Simulation summary

FeSi-type RuSi in P213, Te on Si's site by DD-RSH-CAM → shortest Te–Ru bond length, q = +2 2.47 Å, off-center distance of the Te dopant, charge state +2 0.05 Å, shortest Te–Ru bond length, q = +1 2.49 Å, off-center distance of the Te dopant, charge state +1 0.01 Å, shortest Te–Ru bond length, q = 0 2.48 Å, off-center distance of the Te dopant, charge state 0 0.02 Å